Computed values

LaAg (space group #63) was studied in r2SCAN, where its net magnetic moment equals 0.09 μB per atom.
Within r2SCAN+rVV10, VFeSb (space group F-43m) (no spin) is found to have a density of 8.04 g/cm³ and a cohesive energy of 4.34 eV/atom.